Calculations on Au substituting for Ga (AuGa) in monoclinic InGaZnO4 (space group P2/m) (Ga and Zn ordered in rows, charge +1, spin 1/2, about Cs symmetry, nucleus: Au with 5 O at 1.98 to 2.24 Å, part of the defect, 2.24 Å from the atom with the most spin) with HSE (remark: transition-metal guests' couplings missed their lab check; the orbital term is left out, and may be large) yield a ¹⁹⁷Au principal hyperfine coupling constant of smallest magnitude of 1.04 MHz, a ¹⁹⁷Au principal hyperfine coupling constant of intermediate magnitude of -31.8 MHz, a largest-magnitude principal value of the ¹⁹⁷Au hyperfine tensor of -44.0 MHz and a core-polarization part of the isotropic ¹⁹⁷Au hyperfine coupling of -37.4 MHz.